DFT results

Crystal & System & Theory & Remark & Initial-state chemical shift of the Zn 1s binding energy from its mean in the defect-free film [eV] & Zn 1s binding energy shift without final-state effects, relative to the same atom in the absence of the defect [eV] \\
\hline
amorphous indium zinc oxide with an atomic In:Zn ratio of 1:2 & Zn atom (neighbours O at 1.91, 1.94 and 1.95 Å; H at 1.70 Å; nearest metal In at 2.87 Å; 1.7 Å from the defect) at an O vacancy holding one H (charge -1; as H on metal; the missing O was bonded to 2 In and 2 Zn; nearest metals Zn at 1.9 Å, Zn at 2.0 Å, In at 2.2 Å, In at 2.4 Å and Zn at 3.3 Å) & r2SCAN meta-GGA & not checked against measurements; a learned potential made the glass; it may ionize in a larger cell; metals trap two of the electrons, and in HSE06 such forms are almost never as stable as charge +1; without the cell's charged background, about 0.2 eV higher per unit of positive charge; with the core hole its sign may differ & 0.49 & 0.53 \\
amorphous indium zinc oxide with an atomic In:Zn ratio of 1:3 & Zn atom (bonded to 4 O; 2.50 Å from the defect) at interstitial H (charge +1; as a hydroxyl; nearest metals Zn at 2.5 Å, In at 2.6 Å, Zn at 2.6 Å, Zn at 2.6 Å and Zn at 2.6 Å) & r2SCAN meta-GGA & not checked against measurements; a learned potential made the glass; without the cell's charged background, about 0.2 eV higher per unit of positive charge; with the core hole its sign may differ & 0.45 & 0.17 \\
glassy InGaZnO₄ & Zn atom (bonded to 4 O; 3.47 Å from the defect) at an O vacancy holding one H (charge -1; as H on metal; the missing O was bonded to 1 In, 1 Ga and 2 Zn; nearest metals Ga at 2.0 Å, In at 2.1 Å, Zn at 2.3 Å, Zn at 2.4 Å and In at 3.6 Å) & r2SCAN meta-GGA & not checked against measurements; a learned potential made the glass; it may ionize in a larger cell; metals trap two of the electrons, and in HSE06 such forms are almost never as stable as charge +1; without the cell's charged background, about 0.2 eV higher per unit of positive charge; with the core hole its sign may differ & -0.29 & 0.04 \\
amorphous InGaZnO_x (In/Ga/Zn molar ratio 1/1/2) & Zn atom (bonded to 5 O; 3.55 Å from the defect) at an O vacancy (charge 0; the missing O was bonded to 2 Ga and 1 Zn; nearest metals Ga at 1.6 Å, Ga at 1.6 Å, Zn at 2.4 Å, Zn at 3.2 Å and Zn at 3.6 Å) & r2SCAN meta-GGA & not checked against measurements; a learned potential made the glass; with the core hole its sign may differ & -0.24 & 0.01 \\
amorphous InGaZnO_x (In/Ga/Zn molar ratio 5/1/6) & Zn atom (bonded to 5 O; 3.96 Å from the defect) at an O vacancy holding one H (charge -1; as H on metal; the missing O was bonded to 2 In and 2 Zn; nearest metals Zn at 2.0 Å, Zn at 2.1 Å, In at 2.1 Å, In at 2.3 Å and In at 3.7 Å) & r2SCAN meta-GGA & not checked against measurements; a learned potential made the glass; metals trap two of the electrons, and in HSE06 such forms are almost never as stable as charge +1; includes a lasting rearrangement of the glass; without the cell's charged background, about 0.2 eV higher per unit of positive charge; with the core hole its sign may differ & -0.01 & 0.01 \\
amorphous In-Ga-Zn oxide (In:Ga:Zn = 1:1:4) & Zn atom (bonded to 4 O; 3.45 Å from the defect) at an O vacancy holding one H (charge -1; as H on metal; the missing O was bonded to 1 Ga and 3 Zn; nearest metals Ga at 1.7 Å, Zn at 2.0 Å, Zn at 2.5 Å, Zn at 2.6 Å and Zn at 3.3 Å) & r2SCAN meta-GGA & not checked against measurements; a learned potential made the glass; it may ionize in a larger cell; metals trap two of the electrons, and in HSE06 such forms are almost never as stable as charge +1; includes a lasting rearrangement of the glass; without the cell's charged background, about 0.2 eV higher per unit of positive charge; with the core hole its sign may differ & -0.08 & 0.10 \\
amorphous InGaZnO_x (In/Ga/Zn molar ratio 3/1/2) & Zn atom (bonded to 4 O; 3.84 Å from the defect) at an O vacancy (charge 0; the missing O was bonded to 1 In, 1 Ga and 2 Zn; nearest metals Ga at 1.7 Å, In at 1.9 Å, Zn at 2.4 Å, Zn at 2.9 Å and Zn at 2.9 Å) & r2SCAN meta-GGA & not checked against measurements; a learned potential made the glass; includes a lasting rearrangement of the glass; with the core hole its sign may differ & 0.32 & 0.02 \\
amorphous In-Ga-Zn oxide (In:Ga:Zn = 1:3:2) & Zn atom (bonded to 4 O; 2.70 Å from the defect) at an O vacancy (charge 0; the missing O was bonded to 2 In and 1 Ga; nearest metals Ga at 1.6 Å, In at 1.7 Å, In at 2.2 Å, Zn at 2.7 Å and Ga at 2.7 Å) & r2SCAN meta-GGA & not checked against measurements; a learned potential made the glass; with the core hole its sign may differ & -0.14 & -0.32 \\
amorphous gallium zinc oxide with an atomic Ga:Zn ratio of 1:2 & Zn atom (bonded to 4 O; 3.15 Å from the defect) at an O vacancy (charge 0; the missing O was bonded to 1 Ga and 3 Zn; nearest metals Zn at 1.5 Å, Ga at 1.7 Å, Zn at 2.0 Å, Zn at 3.1 Å and Zn at 3.2 Å) & r2SCAN meta-GGA & not checked against measurements; a learned potential made the glass; with the core hole its sign may differ & -0.32 & -0.07 \\
amorphous gallium zinc oxide with an atomic Ga:Zn ratio of 1:5 & Zn atom (bonded to 3 O and 1 H; to 4 O without the defect; 1.79 Å from the defect) at an O vacancy holding one H (charge +1; as H on metal; the missing O was bonded to 1 Ga and 2 Zn; nearest metals Ga at 1.9 Å, Zn at 2.0 Å, Zn at 2.6 Å, Zn at 2.8 Å and Zn at 2.9 Å) & r2SCAN meta-GGA & not checked against measurements; a learned potential made the glass; includes a lasting rearrangement of the glass; without the cell's charged background, about 0.2 eV higher per unit of positive charge; with the core hole its sign may differ & 0.39 & 0.93 \\
amorphous indium zinc oxide with an atomic In:Zn ratio of 1:5 & Zn atom (bonded to 4 O; 3.53 Å from the defect) at an O vacancy (charge 0; the missing O was bonded to 1 In and 3 Zn; nearest metals Zn at 1.6 Å, Zn at 1.7 Å, In at 2.2 Å, Zn at 2.6 Å and Zn at 3.1 Å) & r2SCAN meta-GGA & not checked against measurements; a learned potential made the glass; with the core hole its sign may differ & -0.25 & 0.03 \\
amorphous InGaZnO_x (In/Ga/Zn molar ratio 3/1/1) & Zn atom (bonded to 4 O; 3.43 Å from the defect) at an O vacancy (charge 0; the missing O was bonded to 2 In and 1 Zn; nearest metals In at 1.7 Å, Zn at 1.8 Å, In at 1.9 Å, In at 3.3 Å and Zn at 3.3 Å) & r2SCAN meta-GGA & not checked against measurements; a learned potential made the glass; it may ionize in a larger cell; includes a lasting rearrangement of the glass; with the core hole its sign may differ & -0.24 & -0.08 \\
amorphous InGaZnO_x (In/Ga/Zn molar ratio 2/1/2) & Zn atom (bonded to 5 O; 2.58 Å from the defect) at an O vacancy holding two H (charge +2; as one H on metal and a hydroxyl; the missing O was bonded to 3 In and 1 Ga; nearest metals Ga at 1.8 Å, In at 2.3 Å, In at 2.5 Å, In at 2.5 Å and Ga at 3.6 Å) & r2SCAN meta-GGA & not checked against measurements; a learned potential made the glass; without the cell's charged background, about 0.2 eV higher per unit of positive charge; with the core hole its sign may differ & 0.17 & 0.32 \\
amorphous indium zinc oxide with an atomic In:Zn ratio of 5:1 & Zn atom (bonded to 4 O; 3.66 Å from the defect) at an O vacancy holding two H (charge 0; as two H on metals; the missing O was bonded to 4 In and 1 Zn; nearest metals Zn at 1.7 Å, In at 2.4 Å, In at 2.6 Å, In at 2.7 Å and In at 2.7 Å) & r2SCAN meta-GGA & not checked against measurements; a learned potential made the glass; with the core hole its sign may differ & -0.04 & 0.12 \\
amorphous InGaZnO_x (In/Ga/Zn molar ratio 4/2/3) & Zn atom (bonded to 4 O and 1 H; to 4 O without the defect; 2.17 Å from the defect) at an O vacancy holding two H (charge 0; as two H on metals; the missing O was bonded to 3 In; nearest metals In at 1.9 Å, In at 2.2 Å, In at 2.3 Å, Zn at 2.9 Å and Zn at 3.2 Å) & r2SCAN meta-GGA & not checked against measurements; a learned potential made the glass; with the core hole its sign may differ & 0.15 & -0.12 \\
amorphous InGaZnO_x (In/Ga/Zn molar ratio 2/1/1) & Zn atom (bonded to 4 O; 3.69 Å from the defect) at interstitial H (charge -1; as H on metal; nearest metals In at 1.7 Å, Zn at 2.3 Å, Ga at 3.0 Å, In at 3.4 Å and In at 3.4 Å) & r2SCAN meta-GGA & not checked against measurements; a learned potential made the glass; usually not the lowest form at this charge; without the cell's charged background, about 0.2 eV higher per unit of positive charge; with the core hole its sign may differ & 0.08 & -0.06 \\
amorphous indium zinc oxide with an atomic In:Zn ratio of 1:1 & Zn atom (bonded to 3 O and 1 H; to 4 O without the defect; 1.78 Å from the defect) at an O vacancy holding one H (charge -1; as H on metal; the missing O was bonded to 2 In and 1 Zn; nearest metals In at 1.6 Å, In at 1.8 Å, Zn at 2.3 Å, In at 3.2 Å and In at 3.3 Å) & r2SCAN meta-GGA & not checked against measurements; a learned potential made the glass; the structure isn't a minimum in HSE06; it may ionize in a larger cell; metals trap two of the electrons, and in HSE06 such forms are almost never as stable as charge +1; without the cell's charged background, about 0.2 eV higher per unit of positive charge; with the core hole its sign may differ & 0.01 & 0.15 \\
amorphous Ga-Zn oxide (Ga:Zn = 5:1) & Zn atom (bonded to 3 O; to 4 O without the defect; 3.18 Å from the defect) at interstitial H (charge -1; as a hydroxyl; nearest metals Ga at 2.5 Å, Ga at 2.6 Å, Ga at 2.6 Å, Ga at 2.7 Å and Ga at 2.8 Å) & r2SCAN meta-GGA & not checked against measurements; a learned potential made the glass; metals trap two of the electrons, and in HSE06 such forms are almost never as stable as charge +1; without the cell's charged background, about 0.2 eV higher per unit of positive charge; with the core hole its sign may differ & 0.55 & 0.61 \\
amorphous InGaZnO_x (In/Ga/Zn molar ratio 1/3/6) & Zn atom (bonded to 4 O; 3.88 Å from the defect) at interstitial H (charge +1; as a hydroxyl; nearest metals Zn at 2.4 Å, Zn at 2.5 Å, Zn at 2.7 Å, Ga at 2.9 Å and In at 2.9 Å) & r2SCAN meta-GGA & not checked against measurements; a learned potential made the glass; without the cell's charged background, about 0.2 eV higher per unit of positive charge; with the core hole its sign may differ & -0.58 & 0.01 \\
amorphous InGaZnO_x (In/Ga/Zn molar ratio 2/1/3) & Zn atom (bonded to 4 O; 3.92 Å from the defect) at an O vacancy holding one H (charge +1; as H on metal; the missing O was bonded to 2 In, 1 Ga and 1 Zn; nearest metals In at 2.1 Å, In at 2.3 Å, Ga at 2.3 Å, Zn at 3.0 Å and Zn at 3.4 Å) & r2SCAN meta-GGA & not checked against measurements; a learned potential made the glass; without the cell's charged background, about 0.2 eV higher per unit of positive charge; with the core hole its sign may differ & -0.03 & -0.04 \\